Simulation summary

[r²SCAN+rVV10] LiTlPb2Cl6 (R3): average Bader volume of Li = 4.0 Å³, average Bader volume of Tl = 31.9 Å³, average Bader volume of Pb = 24.6 Å³, average Bader volume of Cl = 33.7 Å³
[DFT (r2SCAN)] half-Heusler FeZrTe: average Bader volume of Fe = 14.7 Å³, average Bader volume of Zr = 14.8 Å³, average Bader volume of Te = 26.1 Å³
[DFT (r2SCAN)] SrMgTiPt2 (I-4m2): average Bader volume of Sr = 18.6 Å³, average Bader volume of Mg = 6.0 Å³, average Bader volume of Ti = 12.5 Å³, average Bader volume of Pt = 34.3 Å³
[DFT (r2SCAN)] TaNiSi (Pnma): average Bader volume of Ta = 13.8 Å³, average Bader volume of Ni = 12.3 Å³, average Bader volume of Si = 13.7 Å³
[DFT (r2SCAN)] Sc2Rh4Ir2B (I4/mmm): average Bader volume of Sc = 9.4 Å³, average Bader volume of Rh = 16.3 Å³, average Bader volume of Ir = 18.8 Å³, average Bader volume of B = 5.5 Å³
[DFT (r2SCAN)] MgPd4Pt3 (C2/m): average Bader volume of Mg = 5.2 Å³, average Bader volume of Pd = 15.7 Å³, average Bader volume of Pt = 17.7 Å³
[DFT (r2SCAN)] Nb2Au2Al (Cmmm): average Bader volume of Nb = 16.3 Å³, average Bader volume of Au = 21.0 Å³, average Bader volume of Al = 11.0 Å³
[DFT (r2SCAN)] Zr3TiCu2 (P4mm): average Bader volume of Zr = 18.8 Å³, average Bader volume of Ti = 13.3 Å³, average Bader volume of Cu = 19.4 Å³